Simulation summary

## clean Ru(0001) surface, Ru atom (in C14H18Ru; bonded to H and 6 C, and to 3 Ru of the surface) of reacted Ru(EtCp)2 (rearranged), coverage 0.99 per nm²
PBEsol ΔSCF on r2SCAN+rVV10 geometries results
remark: its lab check passed, but had no case like this; other products may be lower; less sure for a transition metal in a compound
binding energy of the Ru 3d5/2 photoemission line (zero at the Fermi level, calibrated using one measured line): 279.97 eV
XPS chemical shift of Ru 3d5/2 from the substrate component: -0.03 eV